Simulation summary

compound & system & method & remark & harmonic wavenumber [cm-1] \\
\hline
α-cristobalite SiO2(101) with a single-silanol density of 4.9 nm⁻² & band of the torsion of OH bonded to B (one mode per cell) at the reacting site before the step B-O-H* + HfCl4 → B-O-HfCl3* + HCl (earlier: BCl3 binds at O-H and loses Cl as HCl, then H2O replaces the grafted group's Cl with OH, releasing HCl (twice)), lateral cell size 1.6 nm² & PBEsol & such values missed their lab check in r2SCAN+rVV10 & 489 \\